Simulation summary

At the r2SCAN+rVV10 level, an isolated Co adatom on Cu(110) under 3% biaxial tensile strain (remark: the adatom is metastable, as it's lower once it enters or rearranges the surface) shows a ΔEex (exchange with a surface atom) of -0.075 eV.